Calculated properties

LAK on r2SCAN geometries gives an O atom (bonded to 1 In, 2 Ga and 1 Zn; 3.54 Å from the defect) at interstitial H (charge -1; as H on metal; nearest metals Zn at 1.8 Å, In at 1.9 Å, Zn at 2.5 Å, In at 3.4 Å and Zn at 3.5 Å) in amorphous InGaZnO4 (cooled at 3 K/ps) (remark: such values missed their lab check; a learned potential made the glass; usually not the lowest form at this charge; includes a lasting rearrangement of the glass) a C_Q (e²qQ/h) of ¹⁷O of -1.55 MHz. RPBE//rev-vdW-DF2 predicts that the elementary step NH2NH* + * → NH2* + NH* on Ru(10-11) has a forward barrier Ea,fwd, referenced to the adsorbed reactant of 0.51 eV. HSE06 hybrid DFT predicts that a vacancy of Si next to interstitial F in diamond cubic Si (Fd-3m) (in its lowest form at each charge) has a (+1/0) charge transition level above the VBM of 0.36 eV, a pressure derivative of the (+1/0) level position above the valence-band maximum of -30 meV/GPa and a pressure coefficient of the energy separation from the (+1/0) level up to the CBM of 13 meV/GPa. RPBE gives a nearest-neighbor Ta_Mo–O_S pair in molybdenite (MoS2) (P63/mmc) (2H polytype, at the measured lattice, charge -1, Cs symmetry, local vibrational mode: the 3rd highest of 3) (remark: may lie within the host's longitudinal optical band) a wave number within the harmonic approximation of 470 cm-1. r2SCAN-D4//PBE0-D3(BJ) gives the gas-phase reaction Fe(Me-amd)2 + H2O → Fe(OH)(Me-amd) + HMe-amd (Me-amd: N,N'-dimethylacetamidinato) (remark: not checked against measurements; a ground state's spin is unsure) a reaction enthalpy at 298 K of 26.8 kJ mol⁻¹. r2SCAN + T-matrix and Boltzmann transport gives Se_C in 4H-SiC (4H structure, h site of the C sublattice, defect charge +2, 1 × 10^20 defects per cm³, scattering by free carriers omitted, mean over directions) (remark: this method missed its lab check on dopants that give free carriers; the defect's scattering is probably a little low) a lattice thermal conductivity at room temperature with defect scattering from force-constant changes only of 314 W/m-K. transition-state theory with Eckart tunneling on ωB97M-V//ωB97X-D3(BJ) predicts that the gas-phase ligand exchange Ti(N(CH3)2)4 + SiH2Cl2 → Ti(N(CH3)2)3Cl + SiH2ClN(CH3)2 (remark: not checked against measurements; overstated, as the saddle lies below the reactants) has a log₁₀ of the rate coefficient in cm³ molecule⁻¹ s⁻¹ at 100 °C in the high-pressure limit of -17.4, a log₁₀ of the rate coefficient in cm³ molecule⁻¹ s⁻¹ at 200 °C in the high-pressure limit of -17.3, a log₁₀ of the rate coefficient in cm³ molecule⁻¹ s⁻¹ at 300 °C in the high-pressure limit of -17.2 and a log₁₀ of the rate coefficient in cm³ molecule⁻¹ s⁻¹ at 400 °C in the high-pressure limit of -17.0. RPBE//rev-vdW-DF2 gives acac adsorbed on Al-terminated θ-CuAl2(001) (acac: acetylacetonate) (remark: the same calculation in rev-vdW-DF2 missed its lab check; the surface itself rearranges) a formation energy relative to CH4(g), H2O(g) and H2(g) of 4.67 eV. r2SCAN meta-GGA gives wurtzite AlN with Sr on 8.33% of the cation sites and Ti on 8.33% of the cation sites (stress-free, one quasi-random Al40Sr4Ti4N48 cell) (remark: the same calculation in r2SCAN+rVV10 missed its lab check) a high-frequency dielectric constant perpendicular to the c axis of 4.81 and an ion-clamped dielectric constant parallel to c of 5.06. r2SCAN+rVV10 gives hydroxylated low-cristobalite SiO2(101) with 4.9 non-geminal silanols per nm², after 0.6 HCl per nm² have adsorbed (1.63 nm² slab cell) an average Bader charge, before surface modification, on surface Si atoms that receive 1 added Cl of 3.35 e, a q_Si from Bader analysis, averaged over surface Si with 1 bonded added Cl, after modification of 3.30 e, an average backbond length to O before the modification for surface Si bound to 1 of the added Cl (intact backbonds only) of 1.617 angstrom and a mean Si–O back-bond length after modification, intact back bonds of surface Si bonded to 1 added Cl of 1.609 angstrom. B2GP-PLYP-D3(BJ)//ωB97X-D3(BJ) predicts that the gas-phase dissociative ionization e⁻ + SeF5 → SeF4 + F⁺ + 2 e⁻ (remark: not checked against measurements) has a thermodynamic energy threshold E_thr at 0 K of 18.53 eV. rev-vdW-DF2 gives Rh(CH3C(O)CHC(CH2)O)(C2H4)2 adsorbed on Rh(111) precovered with 15.9 Si per nm² (slab cell with a surface area of 1.57 nm²) (remark: this method missed its lab check on clean surfaces) a reaction energy to form it from solid rhodium and gaseous CH4, H2O and H2 of 8.19 eV.